Calculations on the RuAl(110)-supported Bi_3 cluster (bare support) (lowest in energy among the flat-lying isomers) with DFT-PBEsol yield a shortest Bi-Bi distance in the cluster of 3.38 Å, a closest contact with a surface Ru atom of 2.64 Å, a qB(cluster) of 0.25 e, a total Hirshfeld spin moment of the cluster of 0.0 μB and an adhesion energy from a single-point free-cluster reference at the supported geometry (positive if bound) of 9.84 eV.

Calculations on the GaAs(110)-supported Bi_3 cluster (bare support) (lowest in energy among the flat-lying isomers) with r2SCAN+rVV10 yield a shortest Bi-Bi distance in the cluster of 3.01 Å, a closest contact with a surface As atom of 2.71 Å, a qB(cluster) of 0.31 e, a total Hirshfeld spin moment of the cluster of 0.9 μB and an adhesion energy from a single-point free-cluster reference at the supported geometry (positive if bound) of 3.58 eV.

Calculations on Bi ad-cluster of 6 atoms on Al(111) (lowest in energy among the flat-lying isomers) with r2SCAN+rVV10 yield a shortest Bi-Bi distance in the cluster of 3.10 Å, a closest contact with a surface Al atom of 2.80 Å, a total Hirshfeld spin moment of the cluster of 0.0 μB and an adhesion energy from a single-point free-cluster reference at the supported geometry (positive if bound) of 9.58 eV.